DFT results

Task: estimate the rev-vdW-DF2//r2SCAN+rVV10 result for the reaction N-AlMeCl* + NH3 → N-AlCl(NH2)* + CH4 (co-reactant's ligand exchange; following N-H* + AlMe2Cl → N-AlMeCl* + CH4; the grafted Al is bonded to one N and two NH2 of the surface) on (0001) surface of β-Si3N4 covered by 6.0 NH2 and 6.0 NH per nm² (slab model with a 1.50 nm² lateral cell) (remark: r2SCAN+rVV10 missed its lab check on barriers).
Answer: E_a from the adsorbed state 1.37 eV, E_TS relative to separated reactants 0.99 eV and reverse barrier from an intermediate 2.43 eV

Q: What does r2SCAN+rVV10 give for a single iridium adatom on the silicon (100)-(2×1) surface with one hydrogen atom bonded to every dimer atom (surface reactions not excluded) (remark: this method missed its lab check; it reacts with the surface, and a lower structure may well be missing)?
A: The energy required to remove the adatom from the surface to vacuum as a free atom is 5.78 eV.

Task: estimate the r2SCAN-D4//ωB97X-D3(BJ) result for the gas-phase dissociative ionization e⁻ + MoCpCl(CO)3 → MoCl(CO)3⁺ + Cp + 2 e⁻ (remark: not checked against measurements).
Answer: thermochemical threshold at 0 K 11.64 eV

Q: What does r2SCAN meta-GGA give for an In atom (neighbours O at 2.14, 2.19, 2.19, 2.19, 2.21 and 2.22 Å; nearest metal Zn at 3.28 Å; 3.43 Å from the defect) at interstitial H (charge 0; as H on metal; nearest metals Zn at 1.8 Å, In at 2.0 Å, Zn at 3.1 Å, In at 3.1 Å and Zn at 3.1 Å) in amorphous phase of In-Ga-Zn-O with 4:2:3 cation stoichiometry (remark: a learned potential made the glass; the structure isn't a minimum in HSE06; this method's Ga and In couplings were 30 to 70% too small in two measured radicals; the isotropic part lacks core polarization; this form is never the stable one in HSE06)?
A: The isotropic hyperfine constant A_iso of ¹¹⁵In is -47.0 MHz, the ¹¹⁵In hyperfine coupling tensor principal component (smallest in magnitude) is -46.2 MHz, the ¹¹⁵In A-tensor principal value (middle by absolute value) is -46.8 MHz and the principal value of A(¹¹⁵In) with the largest magnitude is -48.0 MHz.

Task: estimate the rev-vdW-DF2 result for the reaction Mo(CH2CHCH2)Cp(CO)2* → Mo(CH2CHCH)Cp(CO)2* + H* on Mo(110) precovered with 1.1 (Cp) per nm² (1.75 nm² cell) (remark: this method missed its lab check on clean surfaces' barriers; it may split as it lands).
Answer: barrier height from the adsorbed reactant to the transition state 0.59 eV

Q: What does transition-state theory on HSE06-D3(BJ)//r2SCAN+rVV10 give for the reaction [C3H7O]* + HfCp(NMe2)3 → NMe2* + [C3H7O]Hf(C5H5)(NMe2)2 (HfCp(NMe2)3 = (cyclopentadienyl)tris(dimethylamido)hafnium) at a full inhibitor layer of isopropanol (bound by iPrOH + OH* → C3H7O* + H2O; 5.0 per nm²), less one molecule per cell, on amorphous HfO2 with 6.7 OH/nm² (at a gas pressure of 10 Pa, in a 1.19 nm² simulation cell) (remark: not checked against measurements; from a constrained structure, not a true saddle; one patch of a glass that a learned potential made; with estimated vibrations)?
A: The activation energy of the reaction from the adsorbed state, from the local Arrhenius slope at 250 °C is 4.35 eV, the decadic logarithm of the rate coefficient in s⁻¹ for reaction out of the adsorbed state at 250 °C is -33.8 and the log10 of the reaction probability at 250 °C is -46.8.

Q: What does transition-state theory on RPBE with r2SCAN+rVV10's prefactor give for an isolated Au adatom at the A-type step (square microfacet) of Al(111) (remark: the same calculation in r2SCAN+rVV10 missed its lab check on barriers)?
A: The per-path rate constant for interlayer hopping down the step at 25 °C is 4.2e+09 s⁻¹, the per-path rate constant for interlayer hopping down the step at 100 °C is 1.4e+10 s⁻¹ and the per-path rate constant for interlayer hopping down the step at 250 °C is 5.4e+10 s⁻¹.

Q: What does r2SCAN + Landauer transport give for the (21-33) TB in TaN (WC structure) (remark: this method missed its lab check on pure metals' clean boundaries; a lower structure may exist; sensitive to the cell, as the crystal has few channels)?
A: The area-specific resistance is 74.9 fΩ m², the average electron reflection coefficient is 69.1 % and the Landauer conductance per unit cross-sectional area is 0.009225 ×10¹⁵ S/m².

Q: What does r2SCAN with HSE06 band edges give for tungsten-site boron in monoclinic tungsten(VI) oxide (P21/c, #14)?
A: The zero-phonon transition energy for electron capture by the q = -2 defect is 1.71 eV, the Franck-Condon shift d_FC for capture of an electron by a center of charge -2 is 1.11 eV, the mean phonon energy ħω for electron capture at q = -2 is 82 meV, the Huang–Rhys factor S (lower bound, electron capture, q = -2) is 13.6 and the classical ΔE_b for nonradiative electron capture at charge -2 is 0.08 eV.

Task: estimate the scalar-relativistic CCSD(T) result for a free pair of neutral silver and iridium atoms (head-on impact, CM-frame energies, lowest electronic state obtained) (remark: not checked against measurements; lacks spin-orbit coupling, which matters here).
Answer: minimum interatomic separation R_min in a collision at 1 eV 2.024 Å, minimum interatomic separation R_min in a collision at 3 eV 1.920 Å, minimum interatomic separation R_min in a collision at 10 eV 1.726 Å, minimum interatomic separation R_min in a collision at 30 eV 1.491 Å and minimum interatomic separation R_min in a collision at 100 eV 1.220 Å

Task: estimate the transition-state theory on ωB97M-V//r2SCAN+rVV10 result for the reaction O-H* + RuCp2 → O-Ru(C5H5)* + CpH (RuCp2 = bis(cyclopentadienyl)ruthenium) at a full inhibitor layer of acetic acid (bound by AcOH + OH* → C2H3O2* + H2O; 3.4 per nm²) on amorphous SiO2 with 4.1 OH/nm² (at a gas pressure of 10 Pa, in a 1.45 nm² simulation cell) (remark: not checked against measurements; an unconfirmed saddle; one patch of a glass that a learned potential made; the slab has a lower form; with estimated vibrations).
Answer: activation energy of the reaction from the adsorbed state, from the local Arrhenius slope at 250 °C 3.47 eV, decadic logarithm of the rate coefficient in s⁻¹ for reaction out of the adsorbed state at 250 °C -21.9, common logarithm of the rate coefficient for the reverse process (per second) at 250 °C 4.0 and log10 of the reaction probability at 250 °C -32.0

Q: What does PBE0-D3(BJ) give for gaseous AsH2(OMe)?
A: The μ is 1.31 D, the E_HOMO is -7.90 eV, the computed H-L gap is 7.27 eV, the zero-point vibrational energy (ZPVE) is 151.1 kJ mol⁻¹, the S° at T = 298 K is 296 J/(mol K) and the harmonic wavenumber of the strongest infrared band is 2116 cm⁻¹.

Task: estimate the RPBE ΔSCF on r2SCAN+rVV10 geometries result for a surface Ti atom (bonded to 8 Si, and to N of the adsorbate; level with the adsorbate-free surface's top heavy atom) beside intact adsorbed pyrrole on clean C54-TiSi2(001) slab (θ = 0.64 nm⁻²) (remark: its lab check passed, but had no case like this; the thin slab distorts; the surface is metastable, as it has a lower form; its calibration, in a metal, may not carry over).
Answer: Ti 2p3/2 core-level binding energy relative to E_F (calibrated against one experimental peak) 453.90 eV

Q: What does r2SCAN+rVV10 give for the reaction CF3C2H4SH → C3H4F3S* + H* (by C-H scission) on clean W(110) (1.13 nm² of surface per supercell)?
A: The d_TS(C–H) of the bond cleaved in the reaction is 1.51 Å and the lower limit of the transition-state imaginary frequency is 1091 cm⁻¹.

Q: What does HSE06 on r2SCAN geometries give for an O atom (bonded to 2 In, 1 Ga and 1 Zn; 2.77 Å from the defect) at an O vacancy (charge 0; the missing O was bonded to 2 In and 1 Zn; nearest metals In at 1.6 Å, In at 2.3 Å, Ga at 2.8 Å, Zn at 2.9 Å and Ga at 3.4 Å) in amorphous phase of In-Ga-Zn-O with 3:2:1 cation stoichiometry (remark: such values missed their lab check; a learned potential made the glass)?
A: The ¹⁷O QCC (C_Q) is 2.02 MHz.

Task: estimate the a collision-limit estimate on PBE0-D3(BJ) result for the gas-phase reaction SiCl3(NHMe) → SiCl3 + NHMe (remark: not checked against measurements).
Answer: maximum possible log10 k∞ at 200 °C, k∞ in s⁻¹ -26.5, maximum possible log10 k∞ at 300 °C, k∞ in s⁻¹ -18.6 and maximum possible log10 k∞ at 400 °C, k∞ in s⁻¹ -13.0